Computed values

[PBEsol] HfZrCuSi4 (0 0 1) (#63), 9.1 Å thick layer: density of states within about 0.2 eV of the Fermi energy = 0.472 states/eV per atom
[WC] BaLa2Se3 (#164), neutral vacancy on the Se sublattice (VSe) (next to 3 Ba and 3 La), 24 atoms per supercell: density of states within about 0.4 eV of the Fermi energy = 0.541 states/eV per atom
[PBEsol] SrLa2 (#164): θD from elastic constants = 140.9 K
[r²SCAN] ordered AlP0.8Sb0.2 (#82): atomic volume = 22 Å³ per atom
[HSE12s] Cs2OsCl5Br (1 0 0) (#107), 10.9 Å thick layer: electron affinity χ = 4.9 eV
[HSE06] HfFeP (1 0 0) (#62), 6.2 Å thick layer (remark: doubtful: it includes the strain energy of another functional's geometry): surface formation energy = 2.5 J m-2
[r²SCAN] BaScIrO6 (11-20) (#149), 8.0 Å thick layer: density of states within about 0.2 eV of the Fermi energy = 0.372 states/eV per atom, spin polarization around the Fermi energy = 74.27 %, highest spin magnetic moment among all atomic sites = 1.109 μ_B
[r²SCAN] CoCu2In3 (#12): atomic volume = 16 Å³ per atom
[r²SCAN] TaIr5Al4 (#123), neutral Ta antisite on the Al site (TaAl) (site 1 of 2), 40 atoms per supercell: avg. 1NN radial relaxation around the defect (+ outward, − inward) = 0.044 Å, maximum displacement of a host atom from its unrelaxed position = 0.089 Å
[HSE06] PbSnSe2 (#129) (remark: doubtful: it includes the strain energy of another functional's geometry): heat of formation = -0.5 eV atom⁻¹
[SevenNet-l3i5 (machine-learned potential)] Mg2PdO4 (Cmmm), Cu substituting for Pd, 1 in 4: substitution energy E_sub = 0.4 eV
[LDA] SrCa8Pd6 (#148), neutral vacancy on the Pd sublattice (VPd), 30 atoms per supercell: density of states within about 0.4 eV of the Fermi energy = 0.493 states/eV per atom
[PBEsol] Ta2V3Sn (P63/mmc), Ga substituting for Sn, 25% Ga: density of states within about 0.4 eV of the Fermi energy = 1.089 states/eV per atom
[r²SCAN] MoNi2Al (1 1 0) (#123), 5.7 Å thick layer: mean nearest-neighbor separation = 2.428 Å, z_max − z_min of the slab's atomic positions = 4.226 Å, shortest interatomic distance d_min = 2.341 Å
[LDA] In4SeS7 (Cm) (remark: doubtful: the gap is so narrow that the bands may be inverted): directionally averaged hole effective mass (harmonic mean) = 0.531 m₀
[r²SCAN] HfTiNiSi2 (I-4m2), (100) surface, 5.7 Å film: calculated band gap Eg = 0.0 eV
[SevenNet-0 (machine-learned potential)] MgZnO2 (Cmmm), N substituting for O (site 3 of 4), 1 in 12: substitution energy E_sub = 4.3 eV
[PBEsol] Ba4Mg3Ag (#123), Pb atom occupying a Mg lattice site (PbMg) (14-fold site), on 1 of 12 sublattice sites: density of states within about 0.4 eV of the Fermi energy = 0.902 states/eV per atom
[r²SCAN] zinc-blende aluminium antimonide, Ta atom occupying an Al lattice site (TaAl), on 1 of 27 sublattice sites: calculated largest energy gap near the Fermi level = 0.733 eV, calculated gap between the highest occupied and lowest unoccupied levels = 0.733 eV; vs lab value: undoped AlSb (zincblende, F-43m): band gap 1.6 eV (0 K)
[HSE06] Ga4PAsSb2 (#82), Te atom occupying a P lattice site (TeP), on 1 of 4 sublattice sites (remark: doubtful: it includes the strain energy of another functional's geometry): substitution energy E_sub = 1.2 eV
[HSE06] MgScInS4 (#74), O atom occupying a S lattice site (OS) (next to 1 In, 1 Mg and 2 Sc), on 1 of 16 sublattice sites (remark: doubtful: it includes the strain energy of another functional's geometry): substitution energy E_sub = -1.2 eV
[HSE06] Ru2Co2NiSi10 (1 0 0) (#12), 9.1 Å thick layer: E_vac − EF = 4.3 eV
[r²SCAN] Ta2AuAl (1 0 0) (#139), 9.7 Å thick layer: E_vac − EF = 4.2 eV
[PBEsol] KNa2P (0 1 0) (#59), 12.8 Å thick layer: surface formation energy = 0.3 J m-2